- non-crystalline InGaZnO4 formed by cooling at 3 kelvin per picosecond, Zn atom (bonded to 5 O; 2.30 Å from the defect) at interstitial H (charge -1; as a hydroxyl; nearest metals Zn at 2.3 Å, Ga at 2.3 Å, In at 2.5 Å, Ga at 2.8 Å and In at 2.8 Å): HSE06 on r2SCAN geometries (remark: such values missed their lab check; a learned potential made the glass; it may ionize in a larger cell; metals trap two of the electrons, and in HSE06 such forms are almost never as stable as charge +1) C_Q(⁶⁷Zn) -27.1 MHz